{"compound": "amorphous InGaZnO4 cooled from the melt at 3 K/ps", "system": "O atom (bonded to 1 In, 1 Ga and 2 Zn at 1.92 to 2.17 Å), defect-free, melt-quenched sample 1", "method": "DFT-r2SCAN", "remark": "such values missed their lab check; a learned potential made the glass", "oxygen-17 quadrupolar coupling C_Q [MHz]": 1.82, "EFG asymmetry parameter η": 0.58}